CuAlI$_4$ (#82) by HSE => highest phonon frequency at q = 0 for the cell used in the calculation 347.6 cm⁻¹
TiNb2VN4 (Pmm2) by GGA-PBEsol => room-temperature resistivity 26.7 μΩ·cm